compound  system  method  remark  Mg–S nearest-neighbour bond length for charge -4 [Å]  Δr(Mg) from the lattice site, q = -4 [Å]
2H-MoS₂  Mg_Mo  HSE06 hybrid DFT  this charge state isn't settled  2.46  0.00